Calculated properties

Hf₂RuRh in Fm3̄m by GGA-PBEsol => Hill-averaged Poisson ratio 0.385, polycrystalline longitudinal sound velocity 4.415 km/s, transverse sound velocity vt of the polycrystalline aggregate 1.908 km/s, Debye temperature (elastic) 251.7 K
Sr₂ZrAlO₆ in Fm3̄m by GGA-PBEsol => Hill-averaged Poisson ratio 0.271, polycrystalline longitudinal sound velocity 7.290 km/s, transverse sound velocity vt of the polycrystalline aggregate 4.085 km/s, Debye temperature (elastic) 585.5 K
TaMn₄Os in F4̄3m by HSE => Hill-averaged Poisson ratio 0.318, polycrystalline longitudinal sound velocity 5.908 km/s, transverse sound velocity vt of the polycrystalline aggregate 3.052 km/s, Debye temperature (elastic) 443.9 K
barium aluminum tantalate in Fm3̄m by r²SCAN => Hill-averaged Poisson ratio 0.252, polycrystalline longitudinal sound velocity 6.503 km/s, transverse sound velocity vt of the polycrystalline aggregate 3.744 km/s, Debye temperature (elastic) 530.7 K
Fr₂KLuI₆ in Fm3̄m by LDA => Hill-averaged Poisson ratio 0.353
TlPN₂ in Fd3̄m by GAM => Hill-averaged Poisson ratio 0.241, polycrystalline longitudinal sound velocity 6.326 km/s, transverse sound velocity vt of the polycrystalline aggregate 3.696 km/s, Debye temperature (elastic) 514.2 K
half-Heusler LiMgSb in F4̄3m by GGA-PBEsol => Hill-averaged Poisson ratio 0.222, polycrystalline longitudinal sound velocity 4.600 km/s, transverse sound velocity vt of the polycrystalline aggregate 2.751 km/s, Debye temperature (elastic) 314.1 K
Zn₂PbO₄ in Fd3̄m by HSE => Hill-averaged Poisson ratio 0.368, polycrystalline longitudinal sound velocity 5.248 km/s, transverse sound velocity vt of the polycrystalline aggregate 2.400 km/s, Debye temperature (elastic) 350.3 K
CsRbSe in F4̄3m by LDA => Hill-averaged Poisson ratio 0.364, polycrystalline longitudinal sound velocity 2.678 km/s, transverse sound velocity vt of the polycrystalline aggregate 1.237 km/s, Debye temperature (elastic) 119.2 K
Ge6SiO8 in F-43m by GGA-PBEsol => Hill-averaged Poisson ratio 0.266, polycrystalline longitudinal sound velocity 4.144 km/s, transverse sound velocity vt of the polycrystalline aggregate 2.339 km/s, Debye temperature (elastic) 308.4 K
Fe₃GaN in Pm3̄m by GGA-PBEsol => Hill-averaged Poisson ratio 0.268, polycrystalline longitudinal sound velocity 7.590 km/s, transverse sound velocity vt of the polycrystalline aggregate 4.270 km/s, Debye temperature (elastic) 656.9 K
Nb6NiPt in Pm-3 by GGA-PBEsol => Hill-averaged Poisson ratio 0.317, polycrystalline longitudinal sound velocity 5.650 km/s, transverse sound velocity vt of the polycrystalline aggregate 2.922 km/s, Debye temperature (elastic) 383.0 K
W6MoSn in Pm-3 by HSE => Hill-averaged Poisson ratio 0.323, polycrystalline longitudinal sound velocity 5.143 km/s, transverse sound velocity vt of the polycrystalline aggregate 2.627 km/s, Debye temperature (elastic) 345.4 K
TaVMn₄Ga₂ in I4/mmm by GGA-PBEsol (remark: doubtful) => Hill-averaged Poisson ratio 0.287, polycrystalline longitudinal sound velocity 5.875 km/s, transverse sound velocity vt of the polycrystalline aggregate 3.212 km/s, Debye temperature (elastic) 459.8 K
CsLaSe₂O₈ in P3̄m1 by GGA-PBEsol (remark: doubtful: two programs disagree under PBEsol) => Hill-averaged Poisson ratio 0.297, transverse sound velocity vt of the polycrystalline aggregate 1.524 km/s, Debye temperature (elastic) 182.1 K
TiNbRu₂ in Fm3̄m by LDA => Hill-averaged Poisson ratio 0.371, polycrystalline longitudinal sound velocity 6.027 km/s, transverse sound velocity vt of the polycrystalline aggregate 2.728 km/s, Debye temperature (elastic) 375.2 K
Co₅Al₂In in I4/mmm by GGA-PBEsol => Hill-averaged Poisson ratio 0.334, polycrystalline longitudinal sound velocity 5.790 km/s, transverse sound velocity vt of the polycrystalline aggregate 2.892 km/s, Debye temperature (elastic) 421.5 K
W₂IrNi in Pmmm by GGA-PBEsol => Hill-averaged Poisson ratio 0.308, polycrystalline longitudinal sound velocity 5.273 km/s, transverse sound velocity vt of the polycrystalline aggregate 2.778 km/s, Debye temperature (elastic) 384.4 K
BaLi₃ in Pmmm by r²SCAN => Hill-averaged Poisson ratio 0.216, polycrystalline longitudinal sound velocity 3.103 km/s, transverse sound velocity vt of the polycrystalline aggregate 1.867 km/s, Debye temperature (elastic) 193.4 K
LaScNi2 in Amm2 by GGA-PBEsol => Hill-averaged Poisson ratio 0.344, polycrystalline longitudinal sound velocity 4.131 km/s, transverse sound velocity vt of the polycrystalline aggregate 2.016 km/s, Debye temperature (elastic) 254.2 K
RbCsS in F4̄3m by GGA-PBEsol => Hill-averaged Poisson ratio 0.323, polycrystalline longitudinal sound velocity 2.714 km/s, transverse sound velocity vt of the polycrystalline aggregate 1.387 km/s, Debye temperature (elastic) 134.9 K
Nb₃CrC₄ in Pm3̄m by GGA-PBEsol => Hill-averaged Poisson ratio 0.229, polycrystalline longitudinal sound velocity 8.765 km/s, transverse sound velocity vt of the polycrystalline aggregate 5.195 km/s, Debye temperature (elastic) 780.9 K
NaKTe in F4̄3m by AM05 => Hill-averaged Poisson ratio 0.360, polycrystalline longitudinal sound velocity 2.733 km/s, transverse sound velocity vt of the polycrystalline aggregate 1.278 km/s, Debye temperature (elastic) 125.8 K
Cs₃SeO₄F in P4̄3m by PBEsol+D4 => Hill-averaged Poisson ratio 0.316, polycrystalline longitudinal sound velocity 3.083 km/s, transverse sound velocity vt of the polycrystalline aggregate 1.599 km/s, Debye temperature (elastic) 185.7 K